Within PET-OMat-S (machine-learned potential), tetragonal ScLaYAg in P4mm, #99 is found to have a G_VRH of 18.47 GPa, an aggregate Young's modulus Y (VRH) of 47.62 GPa, a C11 of 65.81 GPa, a C12 of 24.61 GPa, a C13 of 32.87 GPa and a C33 of 37.69 GPa. chalcopyrite copper gallium sulfide was studied in PET-OMAD-S (machine-learned potential), where its G_VRH equals 33.96 GPa, its aggregate Young's modulus Y (VRH) equals 89.67 GPa, its C11 equals 110.1 GPa, its C12 equals 69.48 GPa, its C13 equals 70.04 GPa and its C33 equals 109.2 GPa. Within MACE-MPA-0 (machine-learned potential), LuAlTa2O8 in Cmmm is found to have a G_VRH of 91.37 GPa, an aggregate Young's modulus Y (VRH) of 235.7 GPa, a VRH Poisson's ratio of 0.290, a polycrystalline P-wave velocity of 6.162 km s⁻¹, a S-wave velocity of the polycrystalline material of 3.353 km s⁻¹ and a ΘD (elastic) of 489.4 K. Within MACE-MPA-0 (machine-learned potential), trigonal LiYSTe in P3m1, #156 is found to have a G_VRH of 17.40 GPa, an aggregate Young's modulus Y (VRH) of 45.10 GPa, a C11 of 76.94 GPa, a C12 of 24.82 GPa, a C13 of 19.96 GPa and a C33 of 53.77 GPa.